DFT results

compound & symmetry & theory & result & experimental value \\
\hline
KCaBr2Cl & Cmcm, no. 63 & r2SCAN+rVV10 & energy separation ΔE to the next valence band 0.08 eV & - \\
C14H13BrClN3O3 & P-1, no. 2 & r2SCAN+rVV10 & electron effective mass mn* (density of states) 7.9 m_0; Nc at 300 K 5.6e+20 cm⁻³; energy separation between the two lowest conduction bands 0.21 eV; valence-band hole effective mass 8.2 m_0; DOS effective mass m*_DOS (holes) 6.2 m_0; effective density of states for holes at T = 300 K 3.8e+20 cm⁻³ & - \\
C15H11F2NO & P-1, no. 2 & r2SCAN+rVV10 & n(C 2p) per atom summed over filled states 2.7; occupied C 2p band centre relative to the VBM -5.31 eV; n(H 1s) per atom summed over filled states 0.7; occupied H 1s band centre relative to the VBM -6.09 eV; n(O 2p) per atom summed over filled states 4.6; occupied O 2p band centre relative to the VBM -3.70 eV & - \\
CoNi5Ir2 & Pbam, no. 55 & r²SCAN & formation energy per atom 0.02 eV per atom & - \\
La3AlSn3 & C2/m, no. 12 & r²SCAN & μ_0M_s 0.028 T; spin polarization P at the Fermi energy -3 % & - \\
Ba2B6O9(OH)4 & P21, no. 4 & r²SCAN & shear modulus 42.3 GPa; Young's modulus (Y) 105 GPa; Poisson ratio (ν) 0.24; ρ 3.69 g/cc; bulk modulus −V(∂P/∂V) 64.9 GPa; universal anisotropy 0.77 & - \\
LaSc2Cu4Al & R-3m, no. 166 & r²SCAN & intensity reflection coefficient at 450 nm 38 %; intensity reflection coefficient at 550 nm 55 %; intensity reflection coefficient at 633 nm 66 %; intensity reflection coefficient at 650 nm 68 % & - \\
Pt4Cu3 & R3, no. 146 & r²SCAN & ħω_p 2.90 eV; rms electron group velocity at EF 2.29 ×10⁵ m/s; figure of merit ρ0λ 15.1 ×10⁻¹⁶ Ω m²; minimum plasma frequency 2.61 eV; largest principal plasma frequency 3.41 eV; resistivity–mean free path product along the best axis 12.0 ×10⁻¹⁶ Ω m² & - \\
ZrPtGe & Pnma, no. 62 & r²SCAN & real part of the dielectric function at 633 nm 8.1; dielectric loss factor ε″ at 633 nm wavelength 24 & - \\
Y2Ni7Al12 & P-6 & r²SCAN & C11 183 GPa; C12 110 GPa; C13 77.2 GPa; C33 248 GPa; C44 72.9 GPa & - \\
SrYO(BO3) & Pnma, no. 62 & r²SCAN & energy separation ΔE to the next valence band 0.00 eV & - \\
VRuAs & F-43m, no. 216 & HSE06 & computed min. direct gap 1.93 eV; computed E_gap with SO coupling 1.15 eV & - \\
Zr2Be2Tl & Cmmm, no. 65 & r²SCAN & first-neighbor distance r(Be–Be) 2.12 angstrom; minimum Be–Tl interatomic distance 2.57 angstrom; minimum Zr–Be interatomic distance 2.67 angstrom & - \\
K3LaBi2Te6 & C2/m, no. 12 & r2SCAN+rVV10 & lanthanum electric field gradient (Vzz) 2.63 ×10²¹ V/m²; ηQ(La) 0.02; size of the La NMR quadrupolar coupling CQ 13.1 MHz; highest La NQR frequency 2.80 MHz; bismuth electric field gradient (Vzz) -3.27 ×10²¹ V/m²; ηQ(Bi) 0.06 & - \\
Na3MoF6 & P21/c, no. 14 & r2SCAN+U & formation energy per atom -2.96 eV per atom & - \\
Co2GaAl & P4/mmm, no. 123 & r²SCAN & interband part of Im ε(ω) at a photon energy of 3 eV 10; interband part of Im ε(ω) at a photon energy of 5 eV 10 & - \\
Ce2PuO4Te & P4/mmm, no. 123 & r2SCAN+U & μ_0M_s 0.48 T; spin polarization P at the Fermi energy 100 % & - \\
CaPdAl11 & C2/m & r²SCAN & ⟨q_Bader⟩(Ca) 1.34 e; ⟨q_Bader⟩(Pd) -2.70 e; ⟨q_Bader⟩(Al) 0.12 e & - \\
β-LiSn & I41/amd & r²SCAN & formation energy per atom -0.33 eV per atom & LiSn (ζ): formation enthalpy = -70.2 kJ/mol \\
Mo3Ru & Pm-3n, no. 223 & r²SCAN & real part of the dielectric function at 633 nm -12; dielectric loss factor ε″ at 633 nm wavelength 38 & - \\
Fe3(SO4)2(OH)5·2H2O & P1, no. 1 & r2SCAN+U+rVV10 & n(O 2p) per atom summed over filled states 5.0; occupied O 2p band centre relative to the VBM -3.36 eV & - \\
K3LiZn2H8 & P-3m1, no. 164 & r²SCAN & Pugh ratio (K/G) 1.47; longitudinal elastic wave velocity (vl) 4.42 km s⁻¹; transverse elastic wave velocity vt 2.64 km s⁻¹; average sound velocity 2.92 km s⁻¹; Debye temperature (ΘD) 359 K; minimum phonon thermal conductivity 0.92 W/mK & - \\
SrY4Te6 & Cmcm, no. 63 & r2SCAN+rVV10 & (ρλ)_max (worst transport axis) 424 ×10⁻¹⁶ Ω m² & - \\
K2CaThS4 & P2/m, no. 10 & r2SCAN+rVV10 & ⟨q_Bader⟩(K) 0.81 e; ⟨q_Bader⟩(Ca) 1.53 e; ⟨q_Bader⟩(Th) 2.37 e; ⟨q_Bader⟩(S) -1.38 e & - \\
Cr2Ti4O11 & P-1, no. 2 & r2SCAN+U & net magnetic moment μ 0.00 μB per atom & - \\
Hf3ZnO & Cmcm, no. 63 & r²SCAN & N_5d(EF) of Hf in states/(eV·Hf atom) 0.73; N_3d(EF) of Zn in states/(eV·Zn atom) 0.033; N_2p(EF) of O in states/(eV·O atom) 0.043 & - \\
Ta2GaC & R-3m, no. 166 & r²SCAN & tantalum electric field gradient (Vzz) 6.35 ×10²¹ V/m²; ηQ(Ta) 0.05; size of the Ta NMR quadrupolar coupling CQ 487 MHz; highest Ta NQR frequency 104 MHz; gallium electric field gradient (Vzz) -14.8 ×10²¹ V/m²; ηQ(Ga) 0.02 & - \\
KDy(SO4)2·H2O & P21/c, no. 14 & r²SCAN & average volume of potassium atoms by Bader partitioning 20.3 Å^3; average volume of dysprosium atoms by Bader partitioning 13.0 Å^3; average volume of hydrogen atoms by Bader partitioning 2.0 Å^3; average volume of sulfur atoms by Bader partitioning 3.4 Å^3; average volume of oxygen atoms by Bader partitioning 15.5 Å^3 & - \\
NiInGa4 & P21/m & r²SCAN & bare conduction-electron plasma energy Ep 6.40 eV; minimum unscreened plasma energy over polarizations 5.31 eV; lowest-energy plasmon 13.80 eV; localised surface plasmon Q factor (−ε1/ε2) for 633 nm light 0.73; absorptance averaged over the solar spectrum in the opaque limit 24 %; luminous transmittance T_lum for a 10 nm thin film 13 % & - \\
CsOsF6 & R-3m, no. 166 & r2SCAN shifted to the HSE06 gap & real part of the refractive index at 589 nm with the electric field perpendicular to c 1.57; refractive index nc at 589 nm 1.58 & - \\
K3PaGe2Te6 & C2/m, no. 12 & r2SCAN+rVV10 & ⟨q_Bader⟩(K) 0.78 e; ⟨q_Bader⟩(Pa) 1.90 e; ⟨q_Bader⟩(Ge) 0.55 e; ⟨q_Bader⟩(Te) -0.89 e & - \\
KMg2Cl5 & Cmcm, no. 63 & r²SCAN & r2SCAN band gap without spin-orbit coupling 5.51 eV & - \\